DFT results

We ran DFT-r2SCAN on Pca2₁ ZrO2 with 6.25% Gd on cation sites, compensated by vacancies on 1.56% of O sites ((001)-oriented film, ε = 0% (biaxial), one Zr30Gd2O63 special quasirandom structure, monodomain, x1 along the long cell axis, x3 along P referenced to fluorite) (remark: not checked against measurements) and found that its clamped-film piezoelectric coefficient d33,f along the film normal is -2.76 pm/V.
We ran DFT-r2SCAN on wurtzite ZnO with Mg on 66.7% of the cation sites ((0001) film at -1% biaxial strain, one quasi-random Mg32Zn16O48 cell, single domain) (remark: the same calculation in r2SCAN+rVV10 missed its lab check) and found that its clamped-film piezoelectric coefficient d33,f along the film normal is 7.28 pm/V.
We ran DFT (LDA) on HfO2:Ce (Pca2₁, Ce on 6.25% of cation sites) ((001)-oriented film, ε = +1% (biaxial), one Hf30Ce2O64 special quasirandom structure, monodomain, x1 along the long cell axis, x3 along P referenced to fluorite) (remark: not checked against measurements) and found that its clamped-film piezoelectric coefficient d33,f along the film normal is -4.89 pm/V.
When polar orthorhombic (Pca21) ZrO2 with La on 6.25% of the cation sites and compensating vacancies on 1.56% of the O sites ((001) film at -1% biaxial strain, one quasi-random Zr30La2O63 cell, single domain, axis 1 the long one and 3 along the polarization as counted from fluorite) is calculated with r2SCAN+rVV10 (remark: not checked against measurements), the clamped-film piezoelectric coefficient d33,f along the film normal is -3.94 pm/V.
When Y-doped wurtzite Al0.75Sc0.25N with Y on 8.33% of cation sites ((0001) thin film under +3% biaxial strain, one quasirandom Al32Sc12Y4N48 supercell, monodomain state) is calculated with DFT-r2SCAN (remark: the same calculation in r2SCAN+rVV10 missed its lab check), the clamped-film piezoelectric coefficient d33,f along the film normal is 18.32 pm/V.
When Pca2₁ Hf0.5Zr0.5O2 with 6.25% Ca on cation sites, compensated by vacancies on 3.12% of O sites ((111)-oriented film, ε = -2% (biaxial), one Hf15Zr15Ca2O62 special quasirandom structure, monodomain, x1 along the long cell axis, x3 along P referenced to fluorite) is calculated with DFT (LDA) (remark: not checked against measurements), the clamped-film piezoelectric coefficient d33,f along the film normal is -4.34 pm/V.
We ran r2SCAN+rVV10 on Hf0.5Zr0.5O2:Ce (Pca2₁, Ce on 6.25% of cation sites) ((111)-oriented film, ε = -2% (biaxial), one Hf15Zr15Ce2O64 special quasirandom structure, monodomain, x1 along the long cell axis, x3 along P referenced to fluorite) (remark: not checked against measurements) and found that its clamped-film piezoelectric coefficient d33,f along the film normal is -3.81 pm/V.
When polar orthorhombic (Pca21) Hf0.5Zr0.5O2 with Ga on 12.5% of the cation sites and compensating vacancies on 3.12% of the O sites ((111) film at +2% biaxial strain, one quasi-random Hf14Zr14Ga4O62 cell, single domain, axis 1 the long one and 3 along the polarization as counted from fluorite) is calculated with DFT-PBEsol (remark: not checked against measurements; the polar phase is strongly distorted), the clamped-film piezoelectric coefficient d33,f along the film normal is 1.75 pm/V.
When Ca-doped wurtzite ZnS with Ca on 16.7% of cation sites (single-domain, fully relaxed Zn40Ca8S48 supercell, one special quasi-random structure) is calculated with DFT (LDA) (remark: not checked against measurements; functionals disagree widely), the effective piezoelectric coefficient d33,f of a clamped film along c is 11.19 pm/V.
We ran DFT (LDA) on silicon-doped wurtzite Al0.75Sc0.25N (6.25% of the cation sites) with 2.08% compensating cation vacancies ((0001) thin film under -1% biaxial strain, one quasirandom Al32Sc12Si3N48 supercell, monodomain state) (remark: the same calculation in r2SCAN+rVV10 missed its lab check) and found that its clamped-film piezoelectric coefficient d33,f along the film normal is 8.73 pm/V.
When Pca2₁ ZrO2 with 3.12% Sr on cation sites, compensated by vacancies on 1.56% of O sites ((001)-oriented film, ε = 0% (biaxial), one Zr31SrO63 special quasirandom structure, monodomain, x1 along the long cell axis, x3 along P referenced to fluorite) is calculated with DFT (LDA) (remark: not checked against measurements), the clamped-film piezoelectric coefficient d33,f along the film normal is -4.88 pm/V.
When wurtzite-type GaN (single-domain (0001) epitaxial film, 0% in-plane biaxial strain) is calculated with DFT (LDA) (remark: not checked against measurements), the clamped-film piezoelectric coefficient d33,f along the film normal is 1.98 pm/V.
When wurtzite AlN with Ca on 16.7% of the cation sites and Si on 16.7% of the cation sites ((0001) film at -3% biaxial strain, one quasi-random Al32Ca8Si8N48 cell, single domain) is calculated with DFT-PBEsol (remark: the same calculation in r2SCAN+rVV10 missed its lab check; functionals disagree widely), the clamped-film piezoelectric coefficient d33,f along the film normal is 1.92 pm/V.
We ran DFT (LDA) on Pca2₁ Hf0.5Zr0.5O2 with 6.25% Y on cation sites, compensated by vacancies on 1.56% of O sites ((111)-oriented film, ε = +2% (biaxial), one Hf15Zr15Y2O63 special quasirandom structure, monodomain, x1 along the long cell axis, x3 along P referenced to fluorite) (remark: not checked against measurements) and found that its clamped-film piezoelectric coefficient d33,f along the film normal is 1.13 pm/V.
When polar Pca2₁ orthorhombic Hf0.5Zr0.5O2 ((101)-oriented film, ε = -3% (biaxial), one Hf16Zr16O64 special quasirandom structure, monodomain, x1 along the long cell axis, x3 along P referenced to fluorite) is calculated with DFT (LDA) (remark: not checked against measurements), the clamped-film piezoelectric coefficient d33,f along the film normal is -5.88 pm/V.
We ran r2SCAN+rVV10 on Pca2₁ Hf0.5Zr0.5O2 with 6.25% La on cation sites, compensated by vacancies on 1.56% of O sites ((111)-oriented film, ε = +1% (biaxial), one Hf15Zr15La2O63 special quasirandom structure, monodomain, x1 along the long cell axis, x3 along P referenced to fluorite) (remark: not checked against measurements) and found that its clamped-film piezoelectric coefficient d33,f along the film normal is -2.82 pm/V.
When Pca2₁ Hf0.5Zr0.5O2 with 6.25% Sr on cation sites, compensated by vacancies on 3.12% of O sites ((111)-oriented film, ε = -2% (biaxial), one Hf15Zr15Sr2O62 special quasirandom structure, monodomain, x1 along the long cell axis, x3 along P referenced to fluorite) is calculated with DFT (LDA) (remark: not checked against measurements), the clamped-film piezoelectric coefficient d33,f along the film normal is -5.82 pm/V.
When Pca2₁ HfO2 with 3.12% Ba on cation sites, compensated by vacancies on 1.56% of O sites ((001)-oriented film, ε = -2% (biaxial), one Hf31BaO63 special quasirandom structure, monodomain, x1 along the long cell axis, x3 along P referenced to fluorite) is calculated with DFT-PBEsol (remark: not checked against measurements), the clamped-film piezoelectric coefficient d33,f along the film normal is -2.14 pm/V.
We ran DFT (LDA) on wurtzite AlN co-doped with Zn (16.7% of cation sites) and Hf (16.7% of cation sites) ((0001) thin film under -1% biaxial strain, one quasirandom Al32Zn8Hf8N48 supercell, monodomain state) (remark: the same calculation in r2SCAN+rVV10 missed its lab check) and found that its clamped-film piezoelectric coefficient d33,f along the film normal is 7.28 pm/V.
When wurtzite AlN with Mg on 16.7% of the cation sites and Zr on 16.7% of the cation sites ((0001) film at +1% biaxial strain, one quasi-random Al32Mg8Zr8N48 cell, single domain) is calculated with r2SCAN+rVV10 (remark: this method missed its lab check), the clamped-film piezoelectric coefficient d33,f along the film normal is 12.94 pm/V.
We ran DFT (LDA) on Y-doped wurtzite GaN with Y on 16.7% of cation sites ((0001) thin film under +1% biaxial strain, one quasirandom Ga40Y8N48 supercell, monodomain state) (remark: the same calculation in r2SCAN+rVV10 missed its lab check) and found that its clamped-film piezoelectric coefficient d33,f along the film normal is 6.17 pm/V.
We ran DFT-r2SCAN on polar orthorhombic (Pca21) Hf0.5Zr0.5O2 with Ge on 6.25% of the cation sites ((111) film at +1% biaxial strain, one quasi-random Hf15Zr15Ge2O64 cell, single domain, axis 1 the long one and 3 along the polarization as counted from fluorite) (remark: not checked against measurements) and found that its clamped-film piezoelectric coefficient d33,f along the film normal is -3.74 pm/V.
We ran DFT-PBEsol on Hf0.5Zr0.5O2:Ti (Pca2₁, Ti on 6.25% of cation sites) ((111)-oriented film, ε = -1% (biaxial), one Hf15Zr15Ti2O64 special quasirandom structure, monodomain, x1 along the long cell axis, x3 along P referenced to fluorite) (remark: not checked against measurements) and found that its clamped-film piezoelectric coefficient d33,f along the film normal is -2.02 pm/V.
We ran DFT-PBEsol on Pca2₁ HfO2 with 6.25% La on cation sites, compensated by vacancies on 1.56% of O sites ((111)-oriented film, ε = -3% (biaxial), one Hf30La2O63 special quasirandom structure, monodomain, x1 along the long cell axis, x3 along P referenced to fluorite) (remark: not checked against measurements) and found that its clamped-film piezoelectric coefficient d33,f along the film normal is -6.51 pm/V.